Measurements on Mo2S3 (P21/m) find a density of 5.806 g/cm³ (x-ray). With DFT (r2SCAN), we obtain for monoclinic molybdenum sulfide Mo2S3 [P21/m] a volumetric mass density of 5.73 g/cm^3, a formation energy with respect to competing phases of 63 meV/atom, an atomization energy per atom of 4.84 eV/atom and a DOS at E_F of 0.33 per eV per atom.
With r²SCAN+rVV10, we obtain for rhombohedral rubidium lanthanum selenide RbLaSe2 [R-3m] a volumetric mass density of 4.70 g/cm^3, a formation energy with respect to competing phases of -143 meV/atom and an atomization energy per atom of 4.69 eV/atom.